CdZnS2 (space group Pmm2), neutral Cd vacancy (site 2 of 2), 24-atom cell, from the pure elements by PBEsol (remark: doubtful) -> formation energy E_f 3.81 eV